an As vacancy near the interface of Al2O3 on cation-terminated In0.5Ga0.5As(001), 4.8 Å into the In0.5Ga0.5As from interface 2, the lower cation-terminated (001) face of In0.5Ga0.5As against Al2O3, at a site bonded to 2 Ga + 2 In by DFT-r2SCAN (remark: one site in one model; shallow levels aren't counted) => charge state stable throughout the band gap of In$_{0.5}$Ga$_{0.5}$As 1 e